Calculated properties

We ran transition-state theory on ωB97M-V//r2SCAN+rVV10 on the reaction Si-H* + Si(nPr)Cl3 → Si-Si(nPr)Cl2* + HCl (ligand exchange on a hydrogen-ended surface) on 2×1-reconstructed Si(100) with each dimer atom terminated by one H (1.18 nm² cell) (remark: not checked against measurements; another reaction may be faster) and found that its log10(rate/s⁻¹) per free site from the gas at 1 Torr, 100 °C is -20.8, its log10(rate/s⁻¹) per free site from the gas at 1 Torr, 200 °C is -16.4, its log10(rate/s⁻¹) per free site from the gas at 1 Torr, 300 °C is -13.5, its log10(rate/s⁻¹) per free site from the gas at 1 Torr, 400 °C is -11.4, its log10 of the rate constant in s⁻¹ from the adsorbed state at 100 °C is -13.9 and its log10 of the rate constant in s⁻¹ from the adsorbed state at 200 °C is -8.3.